Computed values

Compound & System & Method & Remark & Result \\
\hline
TiN(100) (clean surface) & reaction RuO4 → RuO3* + O* at a full inhibitor layer of 2,2,6,6-tetramethyl-3,5-heptanedione (enol) (bound by Hthd → C11H19O2* + ½ H2; 1.7 per nm²), less one molecule per cell,, 1.78 nm² cell & optB88-vdW//r2SCAN+rVV10 & not checked against measurements; from a constrained structure, not a true saddle; its electronic state is in doubt; other bonds change too & transition-state energy relative to the separated reactants -6.64 eV; shift of the transition-state energy by the inhibitor, inhibited less uninhibited surface, each at its best site -0.58 eV \\
amino-functionalized HfO$_{2}$(001) (monoclinic phase, μ-NH$_{2}$ coverage 3.8/nm², μ-OH coverage 3.8/nm²) & reaction O-H* + HfCl4 → O-HfCl3* + HCl at a full inhibitor layer of aniline (bound by aniline + NH2* → C6H6N* + NH3; 3.8 per nm²), 1.06 nm² cell & ωB97M-V//r2SCAN+rVV10 & not checked against measurements; from a constrained structure, not a true saddle; the slab has a lower form; the true top may be higher & transition-state energy relative to the separated reactants 1.21 eV; E$_{a}$ from the adsorbed state 2.44 eV; shift of the transition-state energy by the inhibitor, inhibited less uninhibited surface, each at its best site 2.58 eV \\